{"compound": "3C-SiC", "space_group": "F-43m", "system": "Be on Si's site, 3C polytype, charge 0, spin 1, about C2v symmetry", "method": "DD-PBE0 on HSE06 geometries", "remark": "such values missed their lab check; not corrected for spin contamination; D's sign means little", "zero-field splitting D (spin-spin part only) [MHz]": 1772, "size of the zero-field splitting E (spin-spin part only) [MHz]": 518}
{"compound": "hexagonal La2O3", "system": "nearest-neighbor N_{O}–N_{O} pair, charge +2, spin 1, on the O site with 6 La at a mean 2.73 Å and the O site with 4 La at a mean 2.39 Å, about Cs symmetry", "method": "DD-PBE0 on HSE06 geometries", "remark": "such values missed their lab check; not corrected for spin contamination; values under 150 MHz may be the supercell's", "zero-field splitting D (spin-spin part only) [MHz]": 19336, "size of the zero-field splitting E (spin-spin part only) [MHz]": 95}